Simulation summary

optB88-vdW gives RuPdP(110) surface (F-43m) (3.9 Å thick film) an E_vac − EF of 4.98 eV. r2SCAN+SOC predicts that the (10-10) surface of Ca6PdBi2 (P-62m) (7.2 Å film) has an E_vac − EF of 2.89 eV. DFT (LDA) predicts that the (10-10) surface of Ti2CoGa3 (P63/mmc) (4.3 Å film) has an E_vac − EF of 3.78 eV. HSE12s predicts that TaW₄Mo₄(100) surface (I4/mmm) (4.7 Å thick film) has an E_vac − EF of 3.77 eV. DFT-HSE06 gives the (11-20) surface of CaTaN2 (R-3m) (9.4 Å film) an E_vac − EF of 2.30 eV. HSE12s predicts that the (110) surface of Au4Ag4Sn (I4/mmm) (6.3 Å film) has an E_vac − EF of 4.38 eV. DFT-PBEsol gives Pt₅Ni₄Cu(110) surface (P4/mmm) (5.7 Å thick film) an E_vac − EF of 5.42 eV. DFT-PBEsol predicts that trirutile WV₂O₆(001) surface (12.9 Å thick film) has an E_vac − EF of 3.76 eV.